Calculations on a P6₃/mmc Ti₂AlC(0001)/I4/mmm hafnium dihydride (101) stack with r2SCAN+rVV10 yield an interfacial work of separation of 3.39 J/m^2, a closest atomic contact across the interface of 1.96 Å and a work function of the film minus that of the substrate of 1.01 eV.
Calculations on Ag(111) on HfO2(001) (tetragonal zirconia structure) with r2SCAN+rVV10 (remark: this method failed a lab check: a work of adhesion's change between two substrates) yield an interfacial work of separation of 0.63 J/m^2, a work of adhesion Wad (at most 2γ_metal) of 0.63 J/m^2 and a contact angle of 119 deg.
Calculations on Pd(111) on NbN(001) (rock salt structure) with r2SCAN+rVV10 yield an interfacial work of separation of 3.04 J/m^2, a work of adhesion Wad (at most 2γ_metal) of 3.04 J/m^2, a contact angle of 52 deg and an equilibrium interfacial distance d0 of 2.11 Å.
Calculations on iridium(001) bonded to disilicon dinitride oxide (010) with r2SCAN+rVV10 (remark: this method failed its lab check) yield an interfacial work of separation of 2.78 J/m^2, a work of adhesion Wad (at most 2γ_metal) of 2.78 J/m^2 and a contact angle of 103 deg.
With r2SCAN+rVV10, we obtain for SnS₂ in bilayer form (remark: this method failed a lab check: work of separation) a work of adhesion of 0.243 J/m^2.
With r2SCAN+rVV10, we obtain for a P6₃mc magnesium telluride (11-20)/Fm-3m hafnium oxide (110) stack an interfacial work of separation of 1.00 J/m^2, a closest atomic contact across the interface of 1.93 Å and an interface dipole barrier of 2.59 eV.
Calculations on F-43m BeS(110) on Pnma LaScO3(001) with r2SCAN+rVV10 yield an interfacial work of separation of 2.15 J/m^2, a closest atomic contact across the interface of 1.57 Å and an interface dipole barrier of 2.41 eV.
With r2SCAN+rVV10, we obtain for a Fd-3m YNi₂(110)/Pnma antimony selenide (100) stack (remark: this method failed a lab check: work of separation) an interfacial work of separation of 2.55 J/m^2.